(001) Sc2SiS surface (space group I41/amd, tetragonal) by r2SCAN meta-GGA => surface formation energy 0.83 J m-2
(001) Ga8Cu2Sr surface (space group I4/mmm, tetragonal) by r2SCAN meta-GGA => surface formation energy 0.95 J m-2
(10-14) Ga2MgN2 surface (space group R-3m, rhombohedral) by r2SCAN meta-GGA => surface formation energy 1.08 J m-2
InAlP2 (space group I-42d), (102) surface by r2SCAN+rVV10 => surface formation energy 1.00 J m-2
V2H (space group C2/m), (110) surface by r2SCAN meta-GGA => surface formation energy 2.41 J m-2
(110) AgIrDy2 surface (space group Fm-3m, cubic) by r2SCAN meta-GGA => surface formation energy 1.16 J m-2
(11-26) MgAg2Te2 surface (space group R-3m, rhombohedral) by r2SCAN+rVV10 => surface formation energy 0.58 J m-2
Cu2Mg2Hg3CdGa2Te10 (space group C2), (100) surface by r2SCAN+rVV10 => surface formation energy 0.79 J m-2
(10-14) K8CsBr surface (space group R3m, rhombohedral) by r2SCAN+rVV10 => surface formation energy 0.15 J m-2
Ba2SnSbN (space group R3m), (01-15) surface by r2SCAN+rVV10 (remark: may be polar) => surface formation energy 0.52 J m-2
(001) Pt2PdMnO6 surface (space group Cmmm, orthorhombic) by r2SCAN+U => surface formation energy 1.70 J m-2
(001) ReTa5Cs6OCl2F32 surface (space group P1, triclinic) by r2SCAN+rVV10 => surface formation energy 0.16 J m-2
LaB3O6 (space group R3), (2-1-13) surface by r2SCAN meta-GGA => surface formation energy 1.20 J m-2
(110) Al2ZnGeN4 surface (space group I-4, tetragonal) by r2SCAN meta-GGA => surface formation energy 2.67 J m-2
(10-14) AcNaS2 surface (space group R-3m, rhombohedral) by r2SCAN+rVV10 => surface formation energy 0.54 J m-2
(001) Ga4Co5Fe surface (space group P4/mmm, tetragonal) by r2SCAN meta-GGA => surface formation energy 2.28 J m-2
(12-32) Sc7Se6S surface (space group R-3, rhombohedral) by r2SCAN meta-GGA => surface formation energy 0.55 J m-2
(001) Zr2Y2N3 surface (space group C2/m, monoclinic) by r2SCAN meta-GGA => surface formation energy 1.80 J m-2
RhPdAl2 (space group Fm-3m), (111) surface by r2SCAN meta-GGA => surface formation energy 1.62 J m-2
La2MgO4 (space group Pbcm), (211) surface by r2SCAN meta-GGA => surface formation energy 1.05 J m-2
(411) CaBa4Sb3O12 surface (space group Im-3m, cubic) by r2SCAN meta-GGA => surface formation energy 0.74 J m-2
(112) Au2CaSi2 surface (space group I4/mmm, tetragonal) by DFT (PBEsol) => surface formation energy 1.01 J m-2
(0001) W2InKO8 surface (space group P-3m1, trigonal) by r2SCAN meta-GGA => surface formation energy 0.25 J m-2
Ti2ReB2 (space group P4/mbm), (201) surface by r2SCAN meta-GGA => surface formation energy 3.38 J m-2
(10-11) BiSn5Rh6 surface (space group P31m, trigonal) by r2SCAN meta-GGA => surface formation energy 1.30 J m-2
(01-12) Ca3GeN3 surface (space group R-3, rhombohedral) by r2SCAN meta-GGA => surface formation energy 1.02 J m-2
(1-10) SnTiF6 surface (space group P1, triclinic) by r2SCAN meta-GGA => surface formation energy 0.26 J m-2
(0001) Ag4Li5Sb3 surface (space group P31m, trigonal) by r2SCAN meta-GGA => surface formation energy 0.48 J m-2
Zr6SiB11 (space group P-62m), (10-11) surface by r2SCAN meta-GGA => surface formation energy 2.69 J m-2
(211) Be2SiTe4 surface (space group I-4, tetragonal) by r2SCAN+rVV10 (remark: may be polar) => surface formation energy 0.65 J m-2
(110) Co7Ge surface (space group Fm-3m, cubic) by r2SCAN meta-GGA => surface formation energy 2.32 J m-2
NiAlSi (space group F-43m), (111) surface, no spin by r2SCAN meta-GGA => surface formation energy 1.68 J m-2